{"compound": "r-boron nitride", "system": "at 6 GPa", "measured": "BN (r-BN, R3m) at ambient pressure: a = 2.504, c = 10 Å (298 K, X-ray structural analysis); BN (rhombohedral, R3m) at ambient pressure: density 2.25 g/cm³", "method": "r2SCAN+rVV10", "lattice constant a [Å]": 2.488, "lattice constant c [Å]": 8.885, "density [g/cm³]": 2.595, "mean distance to the nearest neighbour [Å]": 1.437, "shortest distance from B to its first shell of neighbours [Å]": 1.437, "longest distance from B to its first shell of neighbours [Å]": 1.437}